Mg2SnSiAs4 (I-4), Ga substituting for Mg (site 2 of 2), 1 in 10 by HSE06 (remark: doubtful: the k-mesh, or the interpolation on it, may be too coarse) => substitution energy 1.59 eV
CaPtPdGa2 (I-4m2), Sn substituting for Ga, 1 in 10 by PBEsol => substitution energy 0.42 eV
GaZn2NiIr2Zr3 (Cm, monoclinic), Hf_Zr defect (site 1 of 2), 1 in every 9 substituted by TPSS (remark: doubtful: it includes the strain energy of another functional's geometry) => substitution energy -0.01 eV
mullite-type Fe4Bi2O9, N_O defect (site 3 of 4), 1 in every 18 substituted by r2SCAN (remark: not the ground state) => substitution energy 4.13 eV
fluorite-type cobalt disilicide, Ga_Co defect, 1 in every 8 substituted by HSE06 => substitution energy 1.91 eV
L12 Ir3V, W_V defect, 1 in every 8 substituted by rev-vdW-DF2 (remark: doubtful: it includes the strain energy of another functional's geometry) => substitution energy 0.68 eV
diiron silicide (Fe2Si) (P-3m1, trigonal), Cd_Si defect, 1 in every 12 substituted by r2SCAN (remark: doubtful) => substitution energy 2.80 eV
NbZr3N4 (R-3m, rhombohedral), Ta_Nb defect, 1 in every 4 substituted by HSE06 => substitution energy 0.07 eV